Computed values

crystal, space group, case, functional, remark, formation energy [eV]
alpha-quartz SiO2, P3121, "neutral Li interstitial, 27-atom cell, Si-rich", PET-OMat-S (machine-learned potential), -, -0.37
ZnBaAsF, "P4/nmm, no. 129", "neutral V_As, 32-atom cell, from the pure elements", r2SCAN meta-GGA, doubtful, 2.98
Al5Ga3As8, "P3m1, no. 156", "neutral Ga_Al (site 5 of 5), 48-atom cell, from the pure elements", SevenNet-0 (machine-learned potential), -, 0.26
Pt3IrSi4, "Pm, no. 6", "neutral V_Ir, 32-atom cell, from the pure elements", r2SCAN meta-GGA, -, 2.12
InGaAs2, P3m1, "neutral As vacancy (site 6 of 6), 36-atom cell, from the pure elements", DFT-LDA, doubtful: it includes the strain energy of another functional's geometry, 2.96
Hf8C3N5, "P-1, no. 2", "neutral V_Hf (site 2 of 4), 32-atom cell, from the pure elements", PET-MAD-S 1.6 (machine-learned potential), -, 4.49
SnSi2Ge3, "P3m1, no. 156", "neutral Ge_Si (site 1 of 2), 24-atom cell, from the pure elements", r2SCAN meta-GGA, doubtful: it includes the strain energy of another functional's geometry, -0.07
silicon diselenide (SiSe2), "Ibam, no. 72", "neutral V_Se, 48-atom cell, Si-rich", PBE+D3(BJ), -, 1.53
InGaPSb, P2221, "neutral P vacancy, 32-atom cell, from the pure elements", DFT (PBEsol), doubtful: it includes the strain energy of another functional's geometry, 2.02
lead chloride (PbCl2), "Fm-3m, no. 225", "neutral V_Pb, 24-atom cell, Cl-rich", MACE-MPA-0 (machine-learned potential), -, 1.09
willemite-II silicon nitride, "I-43d, no. 220", "neutral H_i, 28-atom cell, N-rich", r2SCAN meta-GGA, -, 3.73
Mg5Ge, "R32, no. 155", "neutral V_Mg (next to 3 Ge and 9 Mg), 24-atom cell, Mg-rich", PBE+D2, doubtful: it includes the strain energy of another functional's geometry, 0.78
rock-salt TiN, Fm-3m, "neutral N interstitial, 54-atom cell, Ti-rich", DFT-LDA, -, 8.55
MoW3S5Se3, "Pm, no. 6", "neutral S_Se (next to 3 W), 24-atom cell, from the pure elements", MACE-MPA-0 (machine-learned potential), doubtful: it includes the strain energy of another functional's geometry, -0.48
zinc metasilicate (ZnSiO3), "R32, no. 155", "neutral Zn_Si, 40-atom cell, from the pure elements", MACE-MPA-0+D3(BJ) (machine-learned potential), -, 5.32
W2GeSi3, "Amm2, no. 38", "neutral V_W (next to 2 Ge and 8 Si), 36-atom cell, from the pure elements", DFT (PBE), -, 2.53